DFT results

crystal; symmetry; system; functional; volume [A^3/atom]
CH₃Cl; Cmc2₁; P = 6 GPa; DFT (LDA); 8